* BiAlTe in #62, gap: HSE06, wavelength: 589, thickness: 500: r2SCAN+rVV10 calculated EP at the smallest direct gap 0.78 eV
* MgCd4Se5 in I-4, gap: HSE06, wavelength: 589, thickness: 500: r²SCAN calculated EP at the smallest direct gap 9.95 eV
* thallium tetracyanoborate in #88, gap: G0W0, wavelength: 589, thickness: 500: r2SCAN+rVV10 calculated EP at the smallest direct gap 2.03 eV
* In2SiS3 in #2, gap: G0W0, wavelength: 589, thickness: 500: r²SCAN calculated EP at the smallest direct gap 0.22 eV
* BaSiN2 in #64, gap: HSE06, wavelength: 589, thickness: 500: r²SCAN calculated EP at the smallest direct gap 0.00 eV
* ordered MgSiAs1.5P0.5 in #5, gap: HSE06, wavelength: 589, thickness: 500: r²SCAN calculated EP at the smallest direct gap 0.01 eV